Relaxed structures from a DFT study of these cases:
- Mg on Ga's site with added H near the interface of pseudomorphic Al0.25Ga0.75N on GaN(0001)
- Mg on Ga's site near the interface of pseudomorphic Al0.25Ga0.75N on GaN(0001)

They can include metastable forms and reference structures, such as a clean host or a free molecule. Learned potentials proposed many of the starting structures, and made any amorphous part.

A periodic cell (Al20Ga139MgN160, charge +1), relaxed in r2SCAN:
320
Lattice="12.7344 0 0 0 11.0283 0 0 0 25.7721" pbc="T T T"
N 0.001 1.839 0.709
N 3.184 1.838 0.664
N 6.369 1.84 0.709
N 9.551 1.838 0.664
N 1.59 4.593 0.707
N 4.778 4.594 0.709
N 7.958 4.594 0.71
N 11.144 4.593 0.709
N 0 7.352 0.664
N 3.184 7.354 0.709
N 6.368 7.352 0.664
N 9.55 7.353 0.709
N 1.594 10.108 0.708
N 4.774 10.108 0.709
N 7.961 10.108 0.709
N 11.141 10.107 0.709
Ga 1.599 0.92 1.331
Ga 4.772 0.922 1.328
Ga 7.965 0.922 1.33
Ga 11.139 0.921 1.328
Ga 0.002 3.675 1.341
Ga 3.185 3.67 1.329
Ga 6.369 3.676 1.342
Ga 9.552 3.669 1.331
Ga 1.588 6.435 1.328
Ga 4.782 6.436 1.329
Ga 7.955 6.436 1.331
Ga 11.148 6.435 1.329
Ga 0.002 9.184 1.331
Ga 3.184 9.19 1.342
Ga 6.369 9.184 1.329
Ga 9.552 9.189 1.341
N 1.593 0.919 3.288
N 4.774 0.922 3.284
N 7.96 0.92 3.289
N 11.138 0.92 3.285
N 3.182 3.676 3.286
N 6.366 3.676 3.297
N 9.549 3.673 3.29
N 12.733 3.677 3.294
N 1.588 6.432 3.284
N 4.777 6.435 3.287
N 7.955 6.434 3.291
N 11.141 6.433 3.287
N -0.001 9.188 3.288
N 3.182 9.191 3.296
N 6.367 9.188 3.287
N 9.548 9.189 3.294
Ga 3.183 1.839 3.926
Ga 6.365 1.837 3.926
Ga 9.549 1.837 3.93
Ga 12.731 1.837 3.923
Ga 1.59 4.595 3.926
Ga 4.772 4.596 3.925
Ga 7.957 4.596 3.927
Ga 11.139 4.595 3.926
Ga 3.179 7.35 3.922
Ga 12.732 7.35 3.926
Ga 6.364 7.353 3.93
Ga 9.548 7.351 3.927
Ga 1.588 10.11 3.937
Ga 4.774 10.112 3.922
Ga 7.956 10.11 3.925
Ga 11.14 10.11 3.923
N 3.192 1.843 5.872
N 6.37 1.839 5.882
N 9.551 1.837 5.884
N 12.729 1.84 5.872
N 1.592 4.593 5.882
N 4.778 4.596 5.88
N 7.96 4.596 5.883
N 11.14 4.593 5.88
N -0.001 7.343 5.873
N 3.184 7.344 5.871
N 6.367 7.354 5.884
N 9.551 7.352 5.883
N 1.592 10.109 5.891
N 4.783 10.114 5.871
N 7.96 10.11 5.88
N 11.137 10.112 5.872
Ga 1.597 0.932 6.533
Ga 4.778 0.919 6.522
Ga 7.962 0.918 6.524
Ga 11.148 0.916 6.525
Ga 0.001 3.674 6.525
Ga 3.188 3.677 6.525
Ga 6.37 3.676 6.523
Ga 9.553 3.675 6.524
Ga 1.593 6.433 6.523
Ga 4.776 6.433 6.524
Ga 7.961 6.434 6.524
Ga 11.145 6.431 6.525
Ga 3.199 9.183 6.531
Ga 6.37 9.193 6.524
Ga 9.554 9.191 6.525
Ga 12.726 9.181 6.535
N 1.59 1.014 8.443
N 3.263 9.145 8.444
N 12.654 9.145 8.444
N 4.774 0.923 8.474
N 7.956 0.92 8.476
N 11.139 0.919 8.475
N 3.191 3.698 8.475
N 6.368 3.675 8.477
N 9.543 3.671 8.476
N 12.722 3.69 8.477
N 1.586 6.436 8.474
N 4.784 6.425 8.474
N 7.954 6.431 8.475
N 11.123 6.416 8.475
N 6.38 9.193 8.474
N 9.532 9.191 8.477
Ga 0.003 1.84 9.117
Ga 3.167 1.849 9.112
Ga 6.36 1.836 9.12
Ga 9.548 1.834 9.119
Ga 1.585 4.599 9.117
Ga 4.775 4.598 9.123
Ga 7.955 4.595 9.121
Ga 11.127 4.593 9.124
Ga 3.183 7.357 9.115
Ga 6.361 7.357 9.117
Ga 9.543 7.353 9.118
Ga 12.712 7.359 9.111
Mg 1.581 10.111 9.105
Ga 4.769 10.104 9.116
Ga 7.953 10.115 9.124
Ga 11.141 10.098 9.116
N 3.183 1.844 11.065
N 6.366 1.837 11.071
N 9.549 1.838 11.066
N 12.731 1.839 11.071
N 1.591 4.598 11.069
N 4.774 4.599 11.073
N 7.96 4.597 11.071
N 11.135 4.596 11.073
N 3.182 7.35 11.07
N 6.365 7.355 11.065
N 9.547 7.351 11.07
N 12.728 7.351 11.065
N 1.586 10.113 11.145
N 4.778 10.113 11.071
N 7.954 10.113 11.073
N 11.14 10.111 11.071
Ga 1.596 0.907 11.722
Ga 4.77 0.921 11.714
Ga 7.961 0.921 11.719
Ga 11.145 0.918 11.716
Ga 0.001 3.675 11.706
Ga 3.183 3.675 11.717
Ga 6.367 3.677 11.708
Ga 9.55 3.673 11.719
Ga 1.589 6.439 11.713
Ga 4.775 6.438 11.718
Ga 7.957 6.436 11.717
Ga 11.145 6.436 11.717
Ga 0.014 9.195 11.721
Ga 3.172 9.2 11.71
Ga 6.364 9.191 11.718
Ga 9.554 9.191 11.707
N 6.365 3.677 13.649
N 12.731 3.679 13.648
N 9.546 9.191 13.649
N 1.621 0.949 13.685
N 4.742 0.939 13.671
N 7.987 0.938 13.672
N 11.109 0.938 13.672
N 3.182 3.645 13.672
N 9.547 3.641 13.672
N 1.558 6.453 13.671
N 4.805 6.452 13.672
N 7.925 6.452 13.671
N 11.168 6.451 13.672
N 3.19 9.187 13.66
N 6.366 9.156 13.672
N 12.723 9.151 13.685
Al 3.181 1.842 14.283
Ga 6.363 1.839 14.293
Al 9.549 1.838 14.28
Ga 12.732 1.841 14.295
Ga 1.588 4.598 14.292
Ga 4.773 4.597 14.293
Ga 7.956 4.596 14.294
Ga 11.139 4.596 14.293
Ga 3.18 7.353 14.295
Al 6.364 7.354 14.28
Ga 9.547 7.354 14.293
Al 12.729 7.353 14.282
Ga 1.588 10.111 14.282
Ga 4.772 10.111 14.296
Ga 7.956 10.11 14.294
Ga 11.139 10.109 14.296
N 3.185 1.841 16.174
N 9.549 1.839 16.171
N 6.366 1.875 16.246
N 12.731 1.876 16.248
N 1.559 4.578 16.246
N 4.805 4.579 16.246
N 7.926 4.579 16.246
N 11.171 4.578 16.246
N 3.182 7.387 16.248
N 6.366 7.354 16.171
N 9.549 7.389 16.246
N 12.732 7.35 16.174
N 1.621 10.093 16.243
N 4.745 10.094 16.248
N 7.988 10.093 16.246
N 11.108 10.093 16.249
Ga 1.597 0.923 16.848
Al 6.366 3.677 16.848
Al 12.732 3.677 16.848
Ga -0.001 9.184 16.849
Al 3.181 9.192 16.845
Al 9.549 9.191 16.849
Ga 4.769 0.924 16.853
Ga 7.964 0.924 16.852
Ga 11.135 0.924 16.853
Ga 3.182 3.671 16.852
Ga 9.549 3.67 16.852
Ga 1.584 6.437 16.853
Ga 4.78 6.438 16.852
Ga 7.951 6.438 16.852
Ga 11.147 6.437 16.853
Ga 6.366 9.184 16.853
N 6.366 3.677 18.738
N 12.733 3.677 18.739
N 3.182 9.191 18.737
N 9.549 9.191 18.739
N 1.623 0.939 18.806
N 4.742 0.939 18.808
N 7.99 0.939 18.807
N 11.108 0.939 18.808
N 3.182 3.639 18.808
N 9.549 3.639 18.807
N 1.557 6.452 18.808
N 4.807 6.453 18.808
N 7.924 6.453 18.807
N 11.173 6.453 18.808
N 6.366 9.153 18.808
N 12.732 9.153 18.806
Ga -0.001 1.845 19.409
Al 3.182 1.839 19.409
Ga 6.366 1.845 19.411
Al 9.549 1.839 19.41
Ga 1.585 4.593 19.411
Ga 4.78 4.593 19.411
Ga 7.952 4.592 19.41
Ga 11.147 4.592 19.411
Ga 3.182 7.36 19.41
Al 6.366 7.353 19.41
Ga 9.549 7.359 19.411
Al 12.733 7.353 19.409
Ga 1.596 10.107 19.408
Ga 4.768 10.106 19.41
Ga 7.963 10.107 19.411
Ga 11.136 10.106 19.41
N 3.183 1.838 21.299
N 9.55 1.838 21.3
N -0.001 7.352 21.299
N 6.367 7.352 21.299
N -0.001 1.876 21.368
N 6.367 1.876 21.369
N 1.558 4.576 21.369
N 4.808 4.577 21.369
N 7.925 4.576 21.369
N 11.174 4.576 21.369
N 3.183 7.39 21.369
N 9.55 7.39 21.369
N 1.624 10.091 21.368
N 4.742 10.091 21.369
N 7.991 10.091 21.369
N 11.109 10.09 21.369
Ga 1.597 0.923 21.968
Ga 4.768 0.923 21.968
Ga 7.965 0.923 21.969
Ga 11.136 0.923 21.968
Al -0.001 3.676 21.97
Ga 3.183 3.669 21.968
Al 6.367 3.676 21.97
Ga 9.55 3.669 21.969
Ga 1.585 6.437 21.968
Ga 4.781 6.437 21.968
Ga 7.952 6.437 21.969
Ga 11.148 6.437 21.969
Ga -0.001 9.183 21.968
Al 3.183 9.191 21.969
Ga 6.366 9.183 21.969
Al 9.55 9.19 21.97
N 1.626 0.939 23.927
N 4.74 0.939 23.928
N 7.993 0.939 23.928
N 11.107 0.939 23.928
N 3.183 3.636 23.928
N 9.55 3.636 23.928
N -0.001 3.676 23.865
N 6.367 3.676 23.865
N 1.556 6.453 23.928
N 4.809 6.453 23.928
N 7.923 6.453 23.928
N 11.176 6.453 23.928
N -0.001 9.15 23.927
N 3.183 9.19 23.864
N 6.366 9.15 23.928
N 9.55 9.19 23.865
Ga -0.001 1.841 24.524
Al 3.183 1.838 24.534
Ga 6.367 1.842 24.524
Al 9.55 1.838 24.534
Ga 1.587 4.593 24.523
Ga 4.778 4.593 24.524
Ga 7.955 4.593 24.526
Ga 11.145 4.593 24.524
Al -0.001 7.352 24.534
Ga 3.183 7.356 24.524
Al 6.366 7.352 24.534
Ga 9.55 7.356 24.525
Ga 1.594 10.107 24.524
Ga 4.771 10.107 24.524
Ga 7.962 10.107 24.524
Ga 11.139 10.107 24.524

A periodic cell (Al20Ga139MgN160, charge -1), relaxed in r2SCAN:
320
Lattice="12.7344 0 0 0 11.0283 0 0 0 25.7721" pbc="T T T"
N -0.001 1.84 0.709
N 3.182 1.838 0.664
N 6.367 1.841 0.709
N 9.549 1.839 0.664
N 1.589 4.594 0.707
N 4.776 4.594 0.709
N 7.956 4.595 0.711
N 11.143 4.594 0.709
N 3.183 7.355 0.709
N 6.367 7.352 0.664
N 9.549 7.354 0.709
N 12.733 7.353 0.663
N 1.592 10.109 0.708
N 4.772 10.108 0.709
N 7.96 10.109 0.709
N 11.14 10.108 0.709
Ga 1.596 0.921 1.342
Ga 4.769 0.923 1.339
Ga 7.963 0.923 1.34
Ga 11.136 0.923 1.339
Ga 3.182 3.671 1.339
Ga 9.55 3.67 1.341
Ga 1.585 6.436 1.339
Ga 4.779 6.437 1.34
Ga 7.953 6.437 1.342
Ga 11.146 6.437 1.34
Ga 0 9.185 1.342
Ga 6.366 9.184 1.34
Ga -0.001 3.677 1.351
Ga 6.366 3.676 1.353
Ga 3.181 9.191 1.354
Ga 9.55 9.191 1.351
N 1.592 0.919 3.291
N 4.774 0.921 3.287
N 7.96 0.921 3.292
N 11.138 0.921 3.287
N 3.182 3.676 3.289
N 6.366 3.676 3.3
N 9.549 3.674 3.292
N 12.733 3.678 3.297
N 1.589 6.433 3.287
N 4.777 6.434 3.29
N 7.956 6.435 3.293
N 11.142 6.434 3.29
N 0 9.189 3.291
N 3.181 9.191 3.299
N 6.367 9.188 3.289
N 9.549 9.19 3.297
Ga 3.183 1.839 3.938
Ga 6.365 1.837 3.937
Ga 9.55 1.837 3.94
Ga 12.732 1.838 3.935
Ga 1.591 4.596 3.937
Ga 4.773 4.596 3.936
Ga 7.959 4.596 3.937
Ga 11.141 4.596 3.936
Ga 0 7.352 3.938
Ga 3.182 7.351 3.935
Ga 6.365 7.353 3.94
Ga 9.55 7.353 3.937
Ga 4.775 10.111 3.934
Ga 7.957 10.11 3.936
Ga 11.143 10.111 3.935
Ga 1.59 10.11 3.95
N 3.189 1.842 5.879
N 6.367 1.838 5.887
N 9.548 1.839 5.889
N 12.727 1.842 5.877
N 1.591 4.593 5.887
N 4.777 4.595 5.885
N 7.958 4.596 5.888
N 11.139 4.596 5.886
N 3.183 7.345 5.877
N 12.733 7.345 5.879
N 6.366 7.354 5.889
N 9.55 7.354 5.888
N 1.591 10.11 5.896
N 4.781 10.113 5.877
N 7.958 10.111 5.885
N 11.136 10.113 5.877
Ga 1.59 0.93 6.544
Ga 4.771 0.917 6.53
Ga 7.957 0.918 6.53
Ga 11.145 0.918 6.53
Ga 3.184 3.675 6.532
Ga 6.365 3.676 6.529
Ga 9.55 3.676 6.53
Ga 12.732 3.675 6.532
Ga 1.591 6.435 6.53
Ga 4.772 6.433 6.532
Ga 7.958 6.435 6.53
Ga 11.143 6.433 6.532
Ga 3.192 9.185 6.544
Ga 6.364 9.194 6.532
Ga 9.551 9.194 6.532
Ga 12.725 9.185 6.545
N 4.776 0.92 8.482
N 7.957 0.92 8.482
N 11.14 0.92 8.482
N 1.59 1.007 8.454
N 3.194 3.694 8.482
N 6.37 3.671 8.484
N 9.545 3.672 8.482
N 12.722 3.694 8.484
N 1.591 6.434 8.481
N 4.788 6.419 8.482
N 7.958 6.431 8.482
N 11.127 6.42 8.482
N 3.258 9.146 8.455
N 12.659 9.147 8.454
N 6.383 9.193 8.482
N 9.534 9.193 8.484
Ga 0.013 1.843 9.111
Ga 3.169 1.844 9.108
Ga 6.363 1.832 9.118
Ga 9.553 1.833 9.116
Ga 1.592 4.6 9.114
Ga 4.78 4.596 9.12
Ga 7.959 4.594 9.118
Ga 11.134 4.596 9.12
Ga 3.194 7.36 9.11
Ga 6.366 7.356 9.113
Ga 9.55 7.355 9.115
Ga 12.723 7.361 9.108
Mg 1.59 10.11 9.107
Ga 4.77 10.097 9.111
Ga 7.957 10.111 9.121
Ga 11.148 10.097 9.111
N 3.183 1.842 11.072
N 6.367 1.835 11.077
N 9.549 1.838 11.072
N 12.732 1.84 11.077
N 1.593 4.597 11.075
N 4.775 4.596 11.08
N 7.96 4.596 11.077
N 11.136 4.596 11.08
N 3.185 7.347 11.077
N 12.73 7.35 11.072
N 6.367 7.353 11.071
N 9.548 7.35 11.076
N 4.779 10.11 11.078
N 7.955 10.112 11.08
N 11.14 10.11 11.078
N 1.587 10.111 11.158
Ga 1.592 0.906 11.713
Ga 4.767 0.917 11.706
Ga 7.959 0.92 11.711
Ga 11.145 0.918 11.706
Ga -0.001 3.674 11.697
Ga 3.181 3.672 11.709
Ga 6.365 3.675 11.7
Ga 9.55 3.673 11.711
Ga 1.589 6.438 11.705
Ga 4.773 6.437 11.71
Ga 7.956 6.436 11.709
Ga 11.145 6.437 11.709
Ga 0.011 9.196 11.712
Ga 3.169 9.198 11.702
Ga 6.362 9.191 11.71
Ga 9.553 9.193 11.699
N 1.621 0.948 13.69
N 4.743 0.937 13.675
N 7.989 0.937 13.676
N 11.11 0.937 13.675
N 3.183 3.643 13.676
N 9.548 3.64 13.676
N 6.367 3.675 13.652
N 12.732 3.679 13.652
N 1.559 6.452 13.675
N 4.808 6.45 13.676
N 7.927 6.451 13.674
N 11.17 6.45 13.676
N 12.724 9.15 13.69
N 3.192 9.185 13.666
N 6.368 9.154 13.676
N 9.548 9.19 13.652
Ga -0.001 1.84 14.287
Al 3.182 1.84 14.276
Ga 6.365 1.837 14.285
Al 9.551 1.837 14.273
Ga 1.59 4.597 14.284
Ga 4.774 4.596 14.285
Ga 7.957 4.595 14.285
Ga 11.141 4.596 14.284
Ga 3.183 7.352 14.287
Al 6.366 7.353 14.273
Ga 9.55 7.353 14.285
Al 12.732 7.352 14.275
Ga 1.591 10.11 14.271
Ga 4.774 10.109 14.287
Ga 7.958 10.109 14.285
Ga 11.141 10.108 14.287
N 3.185 1.84 16.174
N 9.549 1.839 16.171
N 6.367 1.875 16.247
N 12.731 1.875 16.249
N 1.56 4.577 16.246
N 4.806 4.578 16.247
N 7.927 4.578 16.246
N 11.171 4.577 16.247
N -0.001 7.349 16.174
N 3.183 7.386 16.25
N 6.367 7.353 16.171
N 9.549 7.388 16.247
N 1.622 10.092 16.243
N 4.746 10.093 16.25
N 7.989 10.092 16.247
N 11.108 10.093 16.25
Ga 1.597 0.921 16.841
Ga 4.769 0.923 16.847
Ga 7.964 0.923 16.846
Ga 11.135 0.923 16.846
Ga 3.183 3.67 16.846
Al 6.366 3.676 16.842
Ga 9.55 3.669 16.846
Al 12.733 3.676 16.842
Ga 1.585 6.436 16.847
Ga 4.78 6.437 16.846
Ga 7.952 6.437 16.846
Ga 11.147 6.437 16.846
Ga 0 9.184 16.841
Al 3.181 9.191 16.838
Ga 6.366 9.184 16.847
Al 9.549 9.191 16.843
N 6.366 3.676 18.736
N 12.733 3.677 18.737
N 3.182 9.191 18.735
N 9.549 9.19 18.737
N 1.624 0.939 18.804
N 4.742 0.939 18.807
N 7.991 0.939 18.806
N 11.108 0.939 18.807
N 3.182 3.639 18.806
N 9.549 3.638 18.806
N 1.557 6.452 18.807
N 4.808 6.452 18.806
N 7.925 6.452 18.806
N 11.174 6.452 18.806
N 6.366 9.152 18.807
N 12.733 9.152 18.804
Ga -0.001 1.845 19.406
Al 3.182 1.838 19.406
Ga 6.366 1.845 19.408
Al 9.55 1.838 19.407
Ga 1.585 4.592 19.408
Ga 4.78 4.592 19.408
Ga 7.952 4.592 19.408
Ga 11.147 4.592 19.408
Al -0.001 7.353 19.406
Ga 3.183 7.36 19.407
Al 6.366 7.352 19.408
Ga 9.549 7.359 19.408
Ga 1.596 10.107 19.405
Ga 4.768 10.106 19.407
Ga 7.963 10.106 19.408
Ga 11.136 10.106 19.407
N 3.183 1.838 21.296
N 9.55 1.839 21.297
N -0.001 7.353 21.296
N 6.366 7.353 21.297
N -0.001 1.877 21.366
N 6.366 1.877 21.367
N 1.558 4.576 21.367
N 4.807 4.577 21.367
N 7.925 4.576 21.367
N 11.174 4.577 21.367
N 3.183 7.391 21.366
N 9.55 7.391 21.367
N 1.624 10.091 21.365
N 4.741 10.09 21.366
N 7.991 10.091 21.367
N 11.108 10.09 21.366
Ga 1.597 0.923 21.97
Ga 4.767 0.923 21.971
Ga 7.964 0.923 21.971
Ga 11.135 0.923 21.971
Ga 3.182 3.669 21.971
Al 6.366 3.677 21.972
Ga 9.549 3.669 21.971
Al 12.733 3.676 21.971
Ga 1.584 6.438 21.97
Ga 4.78 6.438 21.971
Ga 7.951 6.437 21.971
Ga 11.148 6.437 21.971
Ga -0.001 9.183 21.97
Al 3.182 9.191 21.971
Ga 6.366 9.183 21.971
Al 9.55 9.191 21.972
N 1.625 0.94 23.925
N 4.739 0.94 23.926
N 7.993 0.94 23.926
N 11.106 0.94 23.926
N 3.182 3.636 23.926
N 9.549 3.636 23.927
N 6.366 3.677 23.863
N 12.733 3.676 23.863
N 1.556 6.454 23.926
N 4.809 6.454 23.926
N 7.923 6.453 23.927
N 11.176 6.454 23.926
N -0.001 9.15 23.925
N 3.182 9.191 23.862
N 6.366 9.15 23.926
N 9.549 9.191 23.863
Ga -0.001 1.843 24.532
Al 3.182 1.838 24.54
Ga 6.366 1.843 24.532
Al 9.55 1.839 24.541
Ga 1.587 4.593 24.531
Ga 4.778 4.593 24.532
Ga 7.954 4.593 24.533
Ga 11.145 4.593 24.532
Al -0.001 7.353 24.54
Ga 3.182 7.357 24.532
Al 6.366 7.352 24.541
Ga 9.55 7.357 24.532
Ga 1.594 10.107 24.532
Ga 4.77 10.107 24.532
Ga 7.962 10.107 24.532
Ga 11.138 10.107 24.532

A periodic cell (Al20Ga139MgN160, net moment 1 μB), relaxed in r2SCAN:
320
Lattice="12.7344 0 0 0 11.0283 0 0 0 25.7721" pbc="T T T"
N 0 1.84 0.709
N 3.183 1.838 0.663
N 6.367 1.841 0.708
N 9.55 1.839 0.664
N 1.589 4.594 0.707
N 4.777 4.595 0.709
N 7.957 4.595 0.71
N 11.143 4.594 0.709
N -0.001 7.353 0.663
N 3.183 7.355 0.709
N 6.367 7.352 0.664
N 9.549 7.354 0.709
N 1.593 10.108 0.708
N 4.773 10.108 0.709
N 7.96 10.109 0.709
N 11.14 10.108 0.709
Ga 1.596 0.921 1.334
Ga 4.77 0.923 1.331
Ga 7.963 0.922 1.333
Ga 11.137 0.922 1.331
Ga 0 3.676 1.344
Ga 3.183 3.671 1.332
Ga 6.366 3.676 1.345
Ga 9.55 3.67 1.334
Ga 1.586 6.436 1.331
Ga 4.78 6.437 1.332
Ga 7.953 6.437 1.334
Ga 11.146 6.436 1.333
Ga 0 9.185 1.334
Ga 3.182 9.191 1.346
Ga 6.367 9.185 1.332
Ga 9.55 9.19 1.344
N 1.593 0.92 3.289
N 4.774 0.922 3.285
N 7.96 0.921 3.29
N 11.138 0.921 3.286
N 3.182 3.676 3.287
N 6.366 3.677 3.297
N 9.549 3.674 3.29
N 12.733 3.677 3.295
N 1.588 6.433 3.285
N 4.777 6.435 3.288
N 7.955 6.435 3.291
N 11.141 6.434 3.288
N -0.001 9.188 3.289
N 3.181 9.191 3.297
N 6.367 9.188 3.288
N 9.548 9.19 3.295
Ga 3.184 1.839 3.929
Ga 6.365 1.837 3.928
Ga 9.55 1.838 3.932
Ga 12.732 1.837 3.925
Ga 1.591 4.596 3.929
Ga 4.772 4.596 3.928
Ga 7.958 4.596 3.929
Ga 11.14 4.596 3.928
Ga 3.18 7.351 3.925
Ga 6.365 7.354 3.932
Ga 9.55 7.352 3.929
Ga 12.732 7.351 3.929
Ga 1.589 10.11 3.94
Ga 4.775 10.112 3.925
Ga 7.957 10.11 3.928
Ga 11.141 10.111 3.926
N 3.191 1.843 5.875
N 6.369 1.839 5.883
N 9.55 1.838 5.885
N 12.728 1.841 5.874
N 1.591 4.593 5.883
N 4.777 4.596 5.882
N 7.96 4.596 5.884
N 11.14 4.594 5.882
N 3.183 7.345 5.873
N 12.733 7.344 5.875
N 6.367 7.354 5.886
N 9.55 7.353 5.884
N 1.591 10.11 5.892
N 4.782 10.114 5.873
N 7.959 10.111 5.881
N 11.137 10.113 5.873
Ga 1.595 0.932 6.535
Ga 4.775 0.92 6.523
Ga 7.96 0.919 6.524
Ga 11.146 0.917 6.525
Ga -0.001 3.675 6.526
Ga 3.186 3.677 6.526
Ga 6.368 3.677 6.524
Ga 9.551 3.675 6.524
Ga 1.591 6.434 6.524
Ga 4.774 6.434 6.525
Ga 7.96 6.434 6.524
Ga 11.143 6.431 6.526
Ga 3.196 9.184 6.532
Ga 6.367 9.194 6.525
Ga 9.553 9.192 6.526
Ga 12.724 9.182 6.537
N 1.592 1.011 8.446
N 3.263 9.145 8.447
N 12.656 9.145 8.447
N 4.775 0.923 8.476
N 7.957 0.92 8.477
N 11.14 0.919 8.477
N 3.192 3.697 8.476
N 6.369 3.675 8.479
N 9.543 3.671 8.477
N 12.722 3.69 8.479
N 1.588 6.435 8.476
N 4.785 6.424 8.476
N 7.955 6.431 8.477
N 11.124 6.416 8.476
N 6.381 9.193 8.476
N 9.533 9.191 8.478
Ga 0.006 1.841 9.115
Ga 3.169 1.848 9.111
Ga 6.362 1.836 9.119
Ga 9.55 1.834 9.117
Ga 1.587 4.599 9.116
Ga 4.776 4.597 9.122
Ga 7.957 4.595 9.119
Ga 11.129 4.593 9.122
Ga 3.185 7.356 9.114
Ga 6.363 7.357 9.115
Ga 9.546 7.354 9.117
Ga 12.715 7.359 9.109
Mg 1.583 10.111 9.107
Ga 4.771 10.104 9.115
Ga 7.954 10.114 9.123
Ga 11.143 10.098 9.114
N 3.183 1.843 11.068
N 6.367 1.837 11.073
N 9.549 1.838 11.068
N 12.732 1.839 11.073
N 1.592 4.597 11.071
N 4.774 4.598 11.075
N 7.96 4.597 11.072
N 11.136 4.596 11.075
N 3.183 7.349 11.073
N 6.366 7.354 11.066
N 9.547 7.35 11.071
N 12.729 7.35 11.067
N 1.587 10.112 11.149
N 4.778 10.112 11.073
N 7.955 10.112 11.075
N 11.14 10.11 11.073
Ga 1.594 0.907 11.718
Ga 4.769 0.92 11.711
Ga 7.96 0.92 11.715
Ga 11.145 0.917 11.711
Ga 0 3.675 11.702
Ga 3.182 3.674 11.713
Ga 6.366 3.676 11.704
Ga 9.55 3.673 11.715
Ga 1.588 6.438 11.71
Ga 4.774 6.438 11.714
Ga 7.956 6.436 11.713
Ga 11.145 6.436 11.714
Ga 0.013 9.195 11.717
Ga 3.17 9.199 11.707
Ga 6.364 9.191 11.715
Ga 9.553 9.191 11.703
N 6.366 3.676 13.649
N 12.732 3.679 13.649
N 9.547 9.19 13.649
N 1.621 0.948 13.686
N 4.743 0.938 13.672
N 7.988 0.938 13.673
N 11.11 0.937 13.672
N 3.183 3.644 13.673
N 9.548 3.64 13.673
N 1.559 6.452 13.672
N 4.807 6.451 13.673
N 7.926 6.451 13.672
N 11.169 6.45 13.673
N 3.191 9.186 13.662
N 6.367 9.155 13.673
N 12.724 9.15 13.686
Ga -0.001 1.84 14.291
Al 3.182 1.841 14.279
Ga 6.364 1.838 14.289
Al 9.55 1.837 14.277
Ga 1.589 4.597 14.288
Ga 4.774 4.596 14.289
Ga 7.957 4.595 14.29
Ga 11.141 4.596 14.289
Ga 3.182 7.353 14.291
Al 6.365 7.353 14.277
Ga 9.549 7.353 14.289
Al 12.731 7.352 14.279
Ga 1.59 10.11 14.277
Ga 4.774 10.11 14.292
Ga 7.958 10.109 14.29
Ga 11.14 10.109 14.291
N 3.185 1.84 16.174
N 9.549 1.839 16.17
N 6.367 1.875 16.245
N 12.731 1.875 16.248
N 1.559 4.577 16.245
N 4.806 4.578 16.245
N 7.927 4.578 16.245
N 11.171 4.578 16.245
N 12.733 7.35 16.173
N 3.182 7.386 16.248
N 6.366 7.353 16.171
N 9.549 7.389 16.246
N 1.621 10.092 16.243
N 4.745 10.093 16.249
N 7.989 10.092 16.246
N 11.108 10.093 16.248
Ga 1.597 0.922 16.845
Ga 7.964 0.923 16.849
Ga 11.135 0.923 16.85
Ga 3.182 3.67 16.849
Al 6.366 3.677 16.845
Ga 9.549 3.669 16.849
Al 12.733 3.677 16.845
Ga 1.584 6.436 16.85
Ga 4.78 6.437 16.849
Ga 7.952 6.437 16.849
Ga 11.147 6.437 16.85
Ga 0 9.184 16.845
Al 3.181 9.191 16.842
Ga 6.366 9.184 16.85
Al 9.549 9.191 16.846
Ga 4.769 0.924 16.85
N 6.366 3.676 18.736
N 12.733 3.677 18.737
N 3.182 9.191 18.735
N 9.549 9.19 18.737
N 1.624 0.939 18.805
N 4.742 0.939 18.807
N 7.991 0.939 18.806
N 11.108 0.939 18.807
N 3.182 3.639 18.807
N 9.549 3.638 18.806
N 1.557 6.452 18.807
N 4.808 6.453 18.807
N 7.925 6.452 18.806
N 11.174 6.453 18.807
N 6.366 9.152 18.807
N 12.733 9.152 18.805
Ga -0.001 1.845 19.408
Al 3.182 1.839 19.407
Ga 6.366 1.845 19.41
Al 9.55 1.838 19.409
Ga 1.585 4.592 19.41
Ga 4.78 4.592 19.409
Ga 7.952 4.592 19.409
Ga 11.147 4.592 19.409
Ga 3.182 7.36 19.408
Al 6.366 7.353 19.409
Ga 9.549 7.359 19.41
Al 12.733 7.353 19.407
Ga 1.596 10.107 19.407
Ga 4.768 10.106 19.408
Ga 7.963 10.107 19.41
Ga 11.136 10.106 19.408
N 3.183 1.839 21.297
N 9.55 1.839 21.298
N -0.001 7.353 21.297
N 6.366 7.353 21.298
N -0.001 1.876 21.367
N 6.366 1.877 21.368
N 1.558 4.576 21.368
N 4.807 4.577 21.368
N 7.925 4.576 21.367
N 11.174 4.577 21.368
N 3.183 7.391 21.367
N 9.55 7.391 21.368
N 1.624 10.091 21.366
N 4.741 10.091 21.367
N 7.991 10.091 21.368
N 11.108 10.09 21.367
Ga 1.597 0.923 21.969
Ga 4.768 0.923 21.969
Ga 7.964 0.923 21.97
Ga 11.135 0.923 21.969
Ga 3.183 3.669 21.969
Al 6.366 3.677 21.971
Ga 9.549 3.669 21.97
Al 12.733 3.676 21.97
Ga 1.584 6.438 21.969
Ga 4.78 6.438 21.97
Ga 7.951 6.437 21.97
Ga 11.148 6.437 21.97
Ga -0.001 9.183 21.969
Al 3.182 9.191 21.97
Ga 6.366 9.183 21.97
Al 9.55 9.191 21.971
N 1.626 0.94 23.926
N 4.739 0.939 23.927
N 7.993 0.94 23.927
N 11.107 0.939 23.927
N 3.183 3.636 23.927
N 9.549 3.636 23.927
N 6.366 3.677 23.864
N 12.733 3.676 23.863
N 1.556 6.454 23.927
N 4.809 6.454 23.927
N 7.923 6.453 23.927
N 11.176 6.454 23.927
N -0.001 9.15 23.926
N 3.182 9.191 23.863
N 6.366 9.15 23.927
N 9.55 9.191 23.864
Ga -0.001 1.842 24.527
Al 3.182 1.838 24.537
Ga 6.366 1.843 24.527
Al 9.55 1.838 24.537
Ga 1.587 4.593 24.526
Ga 4.778 4.593 24.528
Ga 7.954 4.593 24.529
Ga 11.145 4.593 24.528
Al -0.001 7.353 24.537
Ga 3.182 7.357 24.528
Al 6.366 7.353 24.537
Ga 9.55 7.357 24.528
Ga 1.594 10.107 24.527
Ga 4.77 10.107 24.528
Ga 7.962 10.108 24.528
Ga 11.138 10.107 24.528
